Simulation summary

[RPBE ΔSCF on r²SCAN+rVV10 geometries] pristine Pt(111), N atom (in C2H6N; bonded to 2 C, and to 2 Pt of the surface) of the adsorbed product of the step SiMe3(NMe2) → SiMe3* + NMe2*, at a coverage of 0.94/nm² (remark: its lab check passed, but had no case like this; the program warned about the relaxation's electronic state; the product may have lower forms): N 1s XPS peak position on a Fermi-referenced binding-energy scale calibrated with one measured line = 398.57 eV
[HSE06 ΔSCF on r²SCAN+rVV10 geometries] a-Al2O3 (7.2 F/nm²), N atom (bonded to 2 C and Si, and to Al of the surface) of intact adsorbed SiMe3(NMe2), at a coverage of 0.90/nm² (remark: its lab check passed, but had no case like this; one small patch, and a learned potential made the glass; the surface is metastable, as it has a lower form; a bond of the surface opens): N 1s core ionization energy (relative to the vacuum level of the surface with no adsorbate, calibrated using one experimental peak) = 406.25 eV
[r²SCAN ΔSCF on r²SCAN+rVV10 geometries] α-cristobalite SiO2(101) surface with 4.9 single silanol groups per nm², N atom (in C4H12N2Si; bonded to 2 C and Si; N-C 1.45 Å, N-Si 1.69 Å) of the adsorbed product of the step O-SiH(NMe2)2* + H → O-SiH(NMe2)(NMeCH2)* + H2 (earlier: SiH(NMe2)3 binds at O-H and loses NMe2 as HNMe2), at a coverage of 0.61/nm² (remark: its lab check passed, but had no case like this; the product may have lower forms): N 1s core ionization energy (relative to the vacuum level of the surface with no adsorbate, calibrated using one experimental peak) = 404.12 eV
[PBEsol ΔSCF on r²SCAN+rVV10 geometries] clean (100) surface of TiN, surface N atom (bonded to 5 Ti, and to Hf of the adsorbate; 0.1 Å above the adsorbate-free surface's top heavy atom) beside the adsorbed product of the step Hf(NMe2)4 → Hf(NMe2)3* + NMe2*, at a coverage of 0.86/nm² (remark: its lab check passed, but had no case like this; the program warned about the relaxation's electronic state; the product may have lower forms): N 1s XPS peak position on a Fermi-referenced binding-energy scale calibrated with one measured line = 397.68 eV, N 1s CLS relative to the substrate component = 0.24 eV
[PBEsol ΔSCF on r²SCAN+rVV10 geometries] bare W(110), N atom (bonded to 4 W of the surface) of adsorbed atomic N, coverage 0.88 per nm² (remark: its lab check passed, but had no case like this): N 1s XPS peak position on a Fermi-referenced binding-energy scale calibrated with one measured line = 396.99 eV
[r²SCAN ΔSCF on r²SCAN+rVV10 geometries] gaseous trisilylamine (SiH3(NSi2H6)), N atom (bonded to 3 Si), isolated gas-phase molecule: nitrogen 1s ionisation energy referred to the vacuum level and calibrated against one measured line = 403.87 eV, nitrogen 1s core-electron binding energy shift (ΔCEBE) from N bonded to 3 H in gaseous NH3 = -1.65 eV, N 1s CLS in the initial-state approximation, relative to N bonded to 3 H in an isolated NH3 molecule = 0.22 eV, final-state term of ΔBE(N 1s) vs. gas-phase NH3 (reference N bonded to 3 H) = -1.87 eV
[LAK ΔSCF on r²SCAN geometries] TiN(111)/orthorhombic Hf0.5Zr0.5O2/TiN(111) stack with 5.6 additional O atoms per nm², N atom (bonded to 6 Ti at 2.14 to 2.19 Å; 3.5 Å into the electrode from the electrode's outer plane that the polarization points towards) in a stack (remark: atoms' shifts narrowly missed their lab check; one small model of the interface; the oxide has a head-to-head domain wall): Fermi-level-referenced N 1s binding energy (calibrated with one measured line) = 396.91 eV, N 1s chemical shift from the mean binding energy in the electrode interior = 0.01 eV
[r²SCAN ΔSCF on r²SCAN+rVV10 geometries] pristine Rh(111), N atom (bonded to N) of intact adsorbed N2, at a coverage of 1.01/nm²: N 1s XPS peak position on a Fermi-referenced binding-energy scale calibrated with one measured line = 398.96 eV
[r²SCAN ΔSCF on HSE06 geometries] SiO2 layer on the (001) surface of silicon, added N atom (bonded to 3 Si at 1.81 to 1.82 Å; 4.2 Å into the Si from the interface) at N on Si's site with added H (charge 0; 3.5 Å into the Si from the interface) in a stack (remark: atoms' shifts narrowly missed their lab check; one small model of the interface): N 1s binding energy relative to the Si valence band maximum, calibrated to one experimental peak = 397.28 eV
[r²SCAN ΔSCF on r²SCAN+rVV10 geometries] Ir(111)-(2×2)-O (θ = 1/4, fcc sites), N atom (in C6H19N3Si; bonded to 2 C and Si, and to Ir of the surface) of reacted SiH(NMe2)3 (rearranged), at a coverage of 0.98/nm² (remark: its lab check passed, but had no case like this; other products may be lower): N 1s XPS peak position on a Fermi-referenced binding-energy scale calibrated with one measured line = 399.35 eV
[PBEsol ΔSCF on r²SCAN+rVV10 geometries] Si3N4(0001) (β phase, NH2: 6.0 nm⁻², NH: 6.0 nm⁻²), surface N atom (bonded to 2 H and Si, and to W of the adsorbate; donating 2 H bonds to N; 0.1 Å below the adsorbate-free surface's top heavy atom) beside intact adsorbed WF6, at a coverage of 0.67/nm² (remark: its lab check passed, but had no case like this): N 1s core ionization energy (relative to the vacuum level of the surface with no adsorbate, calibrated using one experimental peak) = 402.81 eV, N 1s CLS relative to the substrate component = 2.26 eV
[r²SCAN ΔSCF on r²SCAN+rVV10 geometries] pristine Cu(111), N atom (bonded to H and 2 C) of intact adsorbed imidazole, at a coverage of 1.14/nm² (remark: its lab check passed, but had no case like this; the hole is probably overscreened in this small cell; a charge-transfer final state, so the main line may lie higher): N 1s XPS peak position on a Fermi-referenced binding-energy scale calibrated with one measured line = 401.76 eV
[RPBE ΔSCF on r²SCAN+rVV10 geometries] Ru(0001) slab with H adatoms in threefold fcc sites at full monolayer coverage, N atom (bonded to 3 C; one of 2 alike) of intact adsorbed 1,3-dimethylimidazol-2-ylidene, at a coverage of 0.99/nm² (remark: its lab check passed, but had no case like this; at best metastable, as a reacted form is lower; the hole is probably overscreened in this small cell): N 1s XPS peak position on a Fermi-referenced binding-energy scale calibrated with one measured line = 400.69 eV
[r²SCAN ΔSCF on r²SCAN+rVV10 geometries] bare MgO(100), N atom (bonded to 3 Si, and to Mg of the surface) of intact adsorbed trisilylamine, coverage 0.71 per nm² (remark: its lab check passed, but had no case like this; at best metastable, as a reacted form is lower): N 1s core ionization energy (relative to the vacuum level of the surface with no adsorbate, calibrated using one experimental peak) = 402.33 eV
[PBEsol ΔSCF on r²SCAN+rVV10 geometries] O-covered Mo(110) (0.50 ML, threefold sites, 2×1), N atom (bonded to H, N and C) of intact adsorbed benzotriazole, at a coverage of 0.89/nm² (remark: its lab check passed, but had no case like this): N 1s XPS peak position on a Fermi-referenced binding-energy scale calibrated with one measured line = 400.59 eV
[r²SCAN ΔSCF on r²SCAN+rVV10 geometries] gaseous tris(dimethylamino)phosphine (P(NMe2)3), N atom (bonded to 2 C and P; one of 3 alike), isolated molecule: nitrogen 1s ionisation energy referred to the vacuum level and calibrated against one measured line = 403.95 eV, nitrogen 1s core-electron binding energy shift (ΔCEBE) from N bonded to 3 H in gaseous NH3 = -1.57 eV, N 1s CLS in the initial-state approximation, relative to N bonded to 3 H in an isolated NH3 molecule = 0.35 eV, final-state term of ΔBE(N 1s) vs. gas-phase NH3 (reference N bonded to 3 H) = -1.92 eV